Simulation summary

Crystal & Case & Functional & Voronoi spin population of the atom [electrons] & s-orbital spin population in the atom's PAW sphere [electrons] & Site-projected net spin of p character (PAW sphere) [electrons] & Atomic d spin population ρ$_{d}$ (PAW sphere) [electrons] \\
\hline
Si & pair made of H in an interstitial position and substitutional Pt, charge 0, spin 1/2, about Cs symmetry, nucleus: Si with 4 Si at 2.35 to 2.36 Å, 5.94 Å from the atom with the most spin, mean of 2 alike & HSE & 0.032 & 0.003 & 0.013 & 0.001 \\